DFT results

Formula, Space group, System, observed, Method, Remark, Surface energy [J/m2]
Rb2BrI, P4/mmm, "(110) surface, 7.1 Å film", -, SevenNet-l3i5 (machine-learned potential), -, 0.05
(100)-oriented Ni₂Cu₅ surface, "C2/m, monoclinic", d_slab = 12.4 Å, -, DFT-PBEsol, -, 2.05
(0001)-oriented rh-In₂O₃ surface, -, d_slab = 7.3 Å, -, revPBE+D3(BJ), doubtful: it includes the strain energy of another functional's geometry, 1.47
C49 TiSi2, Cmcm, "(001) surface, 8.9 Å film", -, DFT-PBE, doubtful: it includes the strain energy of another functional's geometry, 1.58
(10-10)-oriented wurtzite GaAs surface, "P6₃mc, hexagonal", d_slab = 6.9 Å, "GaAs (zinc-blende, F-43m): surface energy 0.86 J/m² ((110) face)", DFT-PBE, doubtful: it includes the strain energy of another functional's geometry, 0.48
(0001)-oriented Mn₃Sn surface, "P6₃/mmc, hexagonal", d_slab = 8.5 Å, -, DFT-r2SCAN, doubtful: it includes the strain energy of another functional's geometry, 0.93
(110)-oriented fluorite-type CoSi₂ surface, "Fm-3m, cubic", d_slab = 5.7 Å, -, DFT-PBE, -, 1.67
(11-20)-oriented FeCo surface, "P-6m2, hexagonal", d_slab = 8.5 Å, -, EAM (force field), -, 2.02
(110)-oriented ordered W₀.₅Mo₀.₅Si₂ surface, "C2/m, monoclinic", d_slab = 8.9 Å, -, RPBE, -, 2.09
(001)-oriented alpha-NaVO₃ surface, "C2/c, monoclinic", d_slab = 8.3 Å, -, DFT-PBE, doubtful: it includes the strain energy of another functional's geometry, 0.41
(11-20)-oriented Si₂CGe surface, "R3m, rhombohedral", d_slab = 6.9 Å, -, PET-OMat-S (machine-learned potential), -, 0.53
(010)-oriented TaW surface, "Cmm2, orthorhombic", d_slab = 6.9 Å, -, DFT-PBEsol, -, 3.13
(100)-oriented PbFCl-type SrFBr surface, -, d_slab = 4.2 Å, -, DFT-PBE, -, 0.22
(11-20)-oriented hexagonal ZnTe surface, "P6₃mc, hexagonal", d_slab = 10.9 Å, "ZnTe (F-43m): surface energy 0.56 J/m² ((110) face, fracture energy, fracture experiments)", DFT-PBEsol, doubtful: it includes the strain energy of another functional's geometry, 0.29
(010)-oriented InGa₂Al₃As₆ surface, "Cm, monoclinic", d_slab = 12.2 Å, -, DFT-PBEsol, -, 0.74
(001)-oriented rock-salt HfC surface, "Fm-3m, cubic", d_slab = 9.2 Å, "HfC (phase not stated): mean surface energy 1.825 J/m² (1773 K, multiphase equilibrium)", DFT-PBEsol, -, 1.99